Computed values

Crystal, System, Functional, Remark, Mean optical permittivity
P21/c monoclinic phase of Hf₀.₅Zr₀.₅O₂ with Mn dopants at 3.12% of cation sites and charge-neutralizing O vacancies at 1.56% of sites, "zero external stress, random alloy modelled by one Zr₁₆Hf₁₅MnO₆₃ SQS", DFT (PBEsol), not checked against measurements, 5.13
P42/nmc tetragonal ZrO₂ containing 6.25% lanthanum and 6.25% tantalum on the metal sites, "lattice-matched to the polar phase's (001) plane under -2% biaxial strain, own minimum-energy orientation, cation disorder from a single Zr₂₈La₂Ta₂O₆₄ SQS", DFT-LDA, not checked against measurements, 5.58
monoclinic (P21/c) ZrO2 with Mg on 3.12% of the cation sites and Mo on 3.12% of the cation sites, "stress-free, one quasi-random Zr30MgMoO64 cell", r²SCAN+rVV10, not checked against measurements, 4.98
polar Pca2₁ phase of HfO₂ with 3.12 cat.% La and 3.12 cat.% Ta, "zero external stress, random alloy modelled by one Hf₃₀LaTaO₆₄ SQS", HSE06 hybrid DFT, not checked against measurements, 4.44
tetragonal HfO₂ in P42/nmc with Al at 3.12% and Gd at 3.12% of the cation sites and O vacancies at 1.56% of the O sites for charge neutrality, "zero external stress, random alloy modelled by one Hf₃₀AlGdO₆₃ SQS", DFT-LDA, "not checked against measurements; the tetragonal cell is distorted, and is tetragonal only on average", 5.07
"tetragonal (P42/nmc) phase of Hf₀.₅Zr₀.₅O₂ doped with Mg on 3.12% of cation sites, with 1.56% of the O sites vacant for charge compensation", "zero external stress, random alloy modelled by one Zr₁₆Hf₁₅MgO₆₃ SQS", r²SCAN+rVV10, "not checked against measurements; the cell is held, and may deform if free", 4.87
tetragonal (P42/nmc) HfO2 with Sr on 6.25% of the cation sites and compensating vacancies on 3.12% of the O sites, "clamped to the polar phase's (111) plane at +2% biaxial strain, in its own lowest orientation, one quasi-random Hf30Sr2O62 cell", r2SCAN meta-GGA, "not checked against measurements; the tetragonal cell is distorted, and is tetragonal only on average", 4.57
tetragonal (P42/nmc) Hf0.5Zr0.5O2 with uncompensated vacancies on 3.12% of the O sites, "clamped to the polar phase's (111) plane at 0% biaxial strain, in its own lowest orientation, one quasi-random Hf16Zr16O62 cell", r2SCAN meta-GGA, not checked against measurements, 5.32
P21/c monoclinic phase of Hf₀.₅Zr₀.₅O₂ with Bi dopants at 12.5% of cation sites and charge-neutralizing O vacancies at 3.12% of sites, "zero external stress, random alloy modelled by one Hf₁₄Zr₁₄Bi₄O₆₂ SQS", DFT-LDA, not checked against measurements, 5.30
tetragonal (P42/nmc) HfO2 with Al on 6.25% of the cation sites and compensating vacancies on 1.56% of the O sites, "clamped to the polar phase's (111) plane at +2% biaxial strain, in its own lowest orientation, one quasi-random Hf30Al2O63 cell", r²SCAN+rVV10, "not checked against measurements; the tetragonal cell is distorted, and is tetragonal only on average", 4.60
"tetragonal (P42/nmc) phase of HfO₂ doped with Tb on 12.5% of cation sites, with 3.12% of the O sites vacant for charge compensation", "zero external stress, random alloy modelled by one Hf₂₈Tb₄O₆₂ SQS", DFT (PBEsol), "not checked against measurements; the tetragonal cell is distorted, and is tetragonal only on average; the cell is held, and may deform if free", 5.05
monoclinic HfO₂ (P21/c) alloyed with Sn at 3.12% of the metal sites, "zero external stress, random alloy modelled by one Hf₃₁SnO₆₄ SQS", r2SCAN meta-GGA, not checked against measurements, 4.54
polar orthorhombic (Pca21) HfO2 with Pb on 9.38% of the cation sites and compensating vacancies on 4.69% of the O sites, "stress-free, one quasi-random Hf29Pb3O61 cell", r2SCAN meta-GGA, not checked against measurements, 4.86
"tetragonal (P42/nmc) phase of HfO₂ doped with Bi on 12.5% of cation sites, with 3.12% of the O sites vacant for charge compensation", "zero external stress, random alloy modelled by one Hf₂₈Bi₄O₆₂ SQS", r2SCAN meta-GGA, "not checked against measurements; the tetragonal cell is distorted, and is tetragonal only on average", 4.93
"tetragonal (P42/nmc) phase of Hf₀.₅Zr₀.₅O₂ doped with Nd on 18.8% of cation sites, with 4.69% of the O sites vacant for charge compensation", "zero external stress, random alloy modelled by one Hf₁₃Zr₁₃Nd₆O₆₁ SQS", r²SCAN+rVV10, "not checked against measurements; the tetragonal cell is distorted, and is tetragonal only on average; the cell is held, and may deform if free; nearer to cubic than to tetragonal", 4.78
P42/nmc tetragonal ZrO₂ containing 6.25% lanthanum and 3.12% molybdenum on the metal sites, "zero external stress, random alloy modelled by one Zr₂₉La₂MoO₆₄ SQS", DFT (PBEsol), not checked against measurements, 5.61